Computed values

A nickel atom occupying an aluminum lattice site (8-fold site) in orthorhombic Al3 Pd5 (Pbam) (1 out of 12) was studied in DFT (r2SCAN), where its substitution energy equals 1.75 eV.

Within hybrid DFT (HSE06), a tin atom occupying an indium lattice site in CsCl-type RhIn (Pm-3m) (1 out of 16) (remark: doubtful: it includes the strain energy of another functional's geometry) is found to have a substitution energy of 0.33 eV.

An aluminum atom occupying an indium lattice site in orthorhombic Ge2 In1 Sr5 (Fmmm) (1 out of 4) was studied in DFT (PBEsol), where its substitution energy equals 0.83 eV.

A silicon atom occupying a germanium lattice site in trigonal Al3 Ge2 Sc3 Zn1 (P31m) (1 out of 6) was studied in PET-OMat-S (machine-learned potential), where its substitution energy equals 0.05 eV.

A tin atom occupying a silicon lattice site (6-fold site) in rhombohedral Ni3 Si4 (R-3m) (1 out of 16) was studied in PET-OMAD-S (machine-learned potential), where its substitution energy equals 0.36 eV.

Within PET-OMat-S (machine-learned potential), a lead atom occupying a gallium lattice site in orthorhombic Ga1 La5 Ru2 (Fmmm) (1 out of 4) is found to have a substitution energy of -0.32 eV.

Within MACE-MPA-0+D3(BJ) (machine-learned potential), a germanium atom occupying a tantalum lattice site in cubic K1 O3 Ta1 (Pm-3m) (1 out of 7) is found to have a substitution energy of 5.80 eV.

A thallium atom occupying a mercury lattice site (site 2 of 2) in tetragonal Hg3 Se4 Zn1 (I-42m) (1 out of 12) was studied in DFT (PBEsol), where its substitution energy equals 0.38 eV.